First-principles data

BaH₅O₃Br (space group P4/nmm), F_O center (1-fold site), substitution level 1/12 by r²SCAN+D3(BJ)-ATM => substitution energy 1.75 eV
Zn5SSe2Te2 (space group I-4m2), Sb substituting for Zn (next to 4 Te), 1 in 15 by hybrid DFT (HSE06) (remark: doubtful: it includes the strain energy of another functional's geometry) => substitution energy 3.45 eV
monoclinic As₂Se₃ (space group P2₁/c), Pb_As center (site 2 of 2), substitution level 1/16 by rVV10 (remark: doubtful) => substitution energy 0.04 eV
CaYAgIn (space group F-43m), Si_In center, substitution level 1/8 by r²SCAN+rVV10 => substitution energy -0.24 eV
Cd₃Hg₃S₄Te₂ (space group P3m1), Bi_Te center (site 1 of 2), substitution level 1/6 by PET-OMat-S+D3(BJ) (machine-learned potential) => substitution energy 1.15 eV
Ba₂CuGa₇ (space group Cmm2), Cd_Ga center (site 2 of 5), substitution level 1/21 by r²SCAN+SOC (remark: doubtful: it includes the strain energy of another functional's geometry) => substitution energy 0.41 eV
CaCu₄As₂ (space group R-3m), Zn_Cu center (next to 4 As and 6 Cu), substitution level 1/16 by hybrid DFT (HSE06) => substitution energy 0.33 eV
1T-HfS₂, Rh_Hf center, substitution level 1/9 by DFT (LDA) (remark: doubtful: it includes the strain energy of another functional's geometry) => substitution energy 4.42 eV
SnGe₉Si₂ (space group Cm), Ga_Ge center (site 4 of 9), substitution level 1/27 by revTPSS (remark: doubtful: it includes the strain energy of another functional's geometry) => substitution energy 0.15 eV
Nb₃WSi₂C₆ (space group P3m1), Sn_Si center (site 1 of 2), substitution level 1/6 by r²SCAN+SOC => substitution energy 1.25 eV
MoNi5 (space group F-43m), Pb substituting for Mo, 1 in 4 by SevenNet-l3i5 (machine-learned potential) => substitution energy 0.93 eV
Ge2SSe (space group P3m1), Sb substituting for Se, 1 in 9 by DFT (LDA) (remark: doubtful: it includes the strain energy of another functional's geometry) => substitution energy 0.84 eV